Calculated properties

* ordered MgS0.5Se0.25Te0.25 (#160): PET-OMAD-S (machine-learned potential) lowest optical phonon at the zone centre (negative if imaginary) 30.83 cm⁻¹
* TaNb2CP2 (Cm): SevenNet-l3i5 (machine-learned potential) lowest optical phonon at the zone centre (negative if imaginary) 106.0 cm⁻¹
* wurtzite cadmium selenide: GGA-PBEsol lowest optical phonon at the zone centre (negative if imaginary) 33.07 cm⁻¹
* KLiSe (P4/nmm), +1.6% uniaxial strain along [100], other dimensions held: r2SCAN+D3(BJ) lowest optical phonon at the zone centre (negative if imaginary) 92.67 cm⁻¹, mean electronic relative permittivity 3.716, long-wavelength refractive index (mean over directions) 1.928